Simulation summary

1. a-InGaZnO$_{4}$ (low density, 4.75 g/cc), O atom (bonded to 3 In and 1 Zn; 3.75 Å from the defect) at an O vacancy holding one H (charge +1; as H on metal; the missing O was bonded to 1 In, 1 Ga and 2 Zn; nearest metals Zn at 1.7 Å, Zn at 1.9 Å, Ga at 2.2 Å, In at 2.5 Å and Zn at 3.1 Å): DFT (r2SCAN) (remark: not checked against measurements; a learned potential made the glass; without the cell's charged background, about 0.2 eV higher per unit of positive charge; with the core hole its sign may differ) initial-state O 1s core-level shift (CLS) from the mean O binding energy in the defect-free film 0.04 eV, initial-state O 1s core-level binding energy shift relative to the same atom in the defect-free structure 0.05 eV